DFT results

atomic Cl adsorbed on Co/Si-terminated CoSi(100) precovered with 2.6 acac per nm², 1.56 nm² cell, acac: acetylacetonate / optB88-vdW//rev-vdW-DF2 (remark: the same calculation in rev-vdW-DF2 missed its lab check on clean surfaces) / E_ads (negative if bound): -3.31 eV
RuCl4 adsorbed on the Al-terminated RuAl(100) surface pre-covered by 5.6 Cl nm⁻², A = 1.07 nm² / rev-vdW-DF2 (remark: this method missed its lab check on clean surfaces; the search may have missed a lower arrangement of the layer) / E_ads (negative if bound): -4.91 eV / adsorption energy difference from the bare surface (positive if weaker): 1.92 eV
N2 on Mo(321) with 12.6 preadsorbed NH per nm², A = 1.11 nm² / optB88-vdW//rev-vdW-DF2 (remark: the same calculation in rev-vdW-DF2 missed its lab check on clean surfaces) / E_ads (negative if bound): -0.71 eV / adsorption energy difference from the bare surface (positive if weaker): 1.08 eV
HfCp(NMe2)3 adsorbed on bare β-Si3N4(0001), molecularly adsorbed at 0.67 per nm² / ωB97M-V//r2SCAN+rVV10 (remark: not checked against measurements; partly dissociated, with a bond stretched by over 18%; the surface is metastable, as it has a lower form; at best metastable, as a reacted form is lower in r2SCAN+rVV10) / adsorption energy E_ads (negative = exothermic): -6.46 eV
Si(OEt)4 adsorbed on bare In0.5Ga0.5As(110), coverage 0.51 per nm², intact / HSE06-D3//r2SCAN+rVV10 (remark: the same calculation in r2SCAN+rVV10 missed its lab check; the alloy is an ordered stand-in) / adsorption energy E_ads (negative = exothermic): -1.57 eV
hexafluoroacetylacetone (enol) adsorbed on a free monolayer of WSe2, coverage 0.66 per nm², intact / rev-vdW-DF2//r2SCAN+rVV10 (remark: not checked against measurements) / adsorption energy E_ads (negative = exothermic): -0.48 eV
TaCl5 adsorbed on Al-terminated Al3Ta(110) precovered with 3.6 CH3CH(CH2)CH3 per nm², 1.4 nm² cell / optB88-vdW//rev-vdW-DF2 (remark: the same calculation in rev-vdW-DF2 missed its lab check on clean surfaces; the layer rearranges into a higher form than its reference, and a lower one may exist) / E_ads (negative if bound): -0.53 eV / adsorption energy difference from the bare surface (positive if weaker): 1.80 eV
NF3 on clean Cu2O(111), molecularly adsorbed at 0.81 per nm² / ωB97M-V//r2SCAN+rVV10 (remark: not checked against measurements; at best metastable, as a reacted form is lower in r2SCAN+rVV10) / adsorption energy E_ads (negative = exothermic): -0.56 eV
HCHO adsorbed on Al/Cu-terminated η2-CuAl(001) (axes b < c < a) / rev-vdW-DF2 (remark: this method missed its lab check) / E_ads (negative if bound): -2.18 eV / formation energy w.r.t. CH4(g) + H2O(g) + H2(g): 0.15 eV
Si3H8 adsorbed on Si-terminated MnP-structured RhSi(011) (b < a < c) precovered with 7.6 Cl nm⁻², A = 1.58 nm² / r2SCAN+rVV10//rev-vdW-DF2 (remark: the same calculation in rev-vdW-DF2 missed its lab check on clean surfaces; an adsorbed state may be short-lived) / E_ads (negative if bound): -0.37 eV
H2(ads) on (Al,Co)-terminated CoAl(110) with H preadsorbed at 6.6 nm⁻², A = 0.91 nm² / rev-vdW-DF2 (remark: this method missed its lab check on clean surfaces; a stray imaginary mode, so a lower structure may lie near; an adsorbed state may be short-lived; only a state on top of the layer, and a chemisorbed one may have been missed) / E_ads (negative if bound): -0.05 eV
H2 adsorbed on Rh(111) precovered with 11.9 F per nm², 1.01 nm² cell / rev-vdW-DF2 (remark: this method missed its lab check on clean surfaces) / E_ads (negative if bound): -0.32 eV
SiH3Cl on Si-terminated tetragonal MoSi2(112) with 2.4 (CH3)3CN nm⁻² preadsorbed, A = 1.65 nm² / r2SCAN+rVV10//rev-vdW-DF2 (remark: the same calculation in rev-vdW-DF2 missed its lab check on clean surfaces) / E_ads (negative if bound): -0.34 eV
SiHCl3 adsorbed on the Si-terminated TaSi2(10-12) surface pre-covered by 7.9 Cl nm⁻², A = 1.53 nm² / optB88-vdW//rev-vdW-DF2 (remark: the same calculation in rev-vdW-DF2 missed its lab check on clean surfaces; the surface itself rearranges; the layer rearranges into a lower form than its reference; may include a further rebuilding of the surface) / E_ads (negative if bound): -0.41 eV
MoI4 adsorbed on the Si-terminated Mo3Si(110) surface pre-covered by 14.8 H nm⁻², A = 1.35 nm² / r2SCAN+rVV10//rev-vdW-DF2 (remark: the same calculation in rev-vdW-DF2 missed its lab check on clean surfaces; the layer rearranges into a higher form than its reference, and a lower one may exist; an adsorbed state may be short-lived) / E_ads (negative if bound): -3.33 eV
EtOH adsorbed on 4H-SiC(000-1), with one H on each top C atom, coverage 1.02 per nm², intact / HSE06-D3//r2SCAN+rVV10 (remark: not checked against measurements) / adsorption energy E_ads (negative = exothermic): -0.32 eV
tBuNH2 adsorbed on bare monoclinic HfO2(-111), molecularly adsorbed at 0.76 per nm² / r2SCAN+rVV10 / adsorption energy E_ads (negative = exothermic): -1.76 eV
SiMe3(NMe2) adsorbed on α-cristobalite SiO2(101) with 4.9 OCH3 per nm², molecularly adsorbed at 0.61 per nm² / rev-vdW-DF2//r2SCAN+rVV10 (remark: not checked against measurements; at best metastable, as a reacted form is lower in r2SCAN+rVV10) / adsorption energy E_ads (negative = exothermic): -0.38 eV
MeOH adsorbed on bare Si(111), with adatoms and rest atoms (2×2), molecularly adsorbed at 0.65 per nm² / r2SCAN+rVV10 (remark: this method missed its lab check) / adsorption energy E_ads (negative = exothermic): -0.58 eV
Si2Cl6 on β-Ga2O3(010) with a fluorinated surface of 2.9 terminal and 8.7 bridging F per nm², molecularly adsorbed at 0.73 per nm² / ωB97M-V//r2SCAN+rVV10 (remark: not checked against measurements; the surface is metastable, as it has a lower form) / adsorption energy E_ads (negative = exothermic): -0.98 eV
TaCl5 on fluorinated cubic bixbyite In2O3(111) with F_br at 3.4 nm⁻², molecularly adsorbed at 0.56 per nm² / r2SCAN+rVV10 (remark: not checked against measurements; a bond of the surface opens) / adsorption energy E_ads (negative = exothermic): -2.27 eV
SrO-terminated tetragonal SrTiO3(001), hydroxylated with 3.3 two-Sr-bridging OH and 3.3 lattice OH per nm², with WF6 adsorbed, molecularly adsorbed at 0.83 per nm² / r2SCAN+rVV10 (remark: not checked against measurements; the real surface's reconstruction is left out; the surface is metastable, as it has a lower form; a bond of the surface opens) / adsorption energy E_ads (negative = exothermic): -3.55 eV
SiH2Cl2 adsorbed on fluorinated hexagonal La2O3(0001), with 15.0 F per nm², coverage 0.83 per nm², intact / rev-vdW-DF2//r2SCAN+rVV10 (remark: not checked against measurements; one of several forms of this termination; the surface is metastable, as it has a lower form) / adsorption energy E_ads (negative = exothermic): -0.48 eV
Al(N(CH3)2)3 adsorbed on Al/Sc-terminated Al3Sc(111) precovered with 7.9 Br per nm², 2.03 nm² cell / optB88-vdW//rev-vdW-DF2 (remark: the same calculation in rev-vdW-DF2 missed its lab check on clean surfaces) / E_ads (negative if bound): -0.97 eV
H2O2 on Ir(111) with 2.9 preadsorbed PF3 per nm², A = 1.03 nm² / rev-vdW-DF2 (remark: this method missed its lab check on clean surfaces) / E_ads (negative if bound): -0.69 eV / adsorption energy difference from the bare surface (positive if weaker): -0.03 eV
OH adsorbed on Co(0001) bearing a monolayer H overlayer in fcc hollows, molecularly adsorbed at 1.19 per nm² / RPBE (remark: not checked against measurements; at best metastable, as a reacted form is lower in r2SCAN+rVV10; a bond of the surface opens) / adsorption energy E_ads (negative = exothermic): -1.55 eV
Zr(NEtMe)4 adsorbed on bare Si0.5Ge0.5(100), with buckled dimers (p(2×2)), molecularly adsorbed at 0.41 per nm² / r2SCAN+rVV10 (remark: this method missed its lab check; partly dissociated, with a bond stretched by over 18%; one random arrangement of the alloy) / adsorption energy E_ads (negative = exothermic): -3.91 eV
fluorinated α-Al2O3(1-102) (8.2 nm⁻² terminal F, 8.2 nm⁻² bridging F) with adsorbed OH, molecularly adsorbed at 0.82 per nm² / RPBE-D3//r2SCAN+rVV10 (remark: not checked against measurements; the gap nearly closes, so it's sensitive to the cell and method; the surface is metastable, as it has a lower form; a bond of the surface opens) / adsorption energy E_ads (negative = exothermic): -1.56 eV
EtOH adsorbed on bare Ge(111), with adatoms and rest atoms (2×2), molecularly adsorbed at 0.60 per nm² / ωB97M-V//r2SCAN+rVV10 (remark: the same calculation in r2SCAN+rVV10 missed its lab check) / adsorption energy E_ads (negative = exothermic): -0.47 eV
iPrOH adsorbed on chlorinated rutile TiO2(110), with 2.6 terminal Cl and 2.6 bridging Cl per nm², coverage 0.87 per nm², intact / rev-vdW-DF2//r2SCAN+rVV10 (remark: not checked against measurements; depends on the slab's thickness) / adsorption energy E_ads (negative = exothermic): -1.41 eV
Ni(iPr-dad)2 adsorbed on Ni/Si-terminated NiSi(010) (axes b < a < c), iPr-dad: 1,4-diisopropyl-1,4-diazabutadiene / rev-vdW-DF2 (remark: this method missed its lab check) / E_ads (negative if bound): -3.34 eV / formation energy w.r.t. Ni(s) + CH4(g) + NH3(g) + H2(g): 12.41 eV
aniline/Re(0001) (clean surface), molecularly adsorbed at 0.95 per nm² / rev-vdW-DF2 (remark: the same calculation in r2SCAN+rVV10 missed its lab check) / adsorption energy E_ads (negative = exothermic): -2.66 eV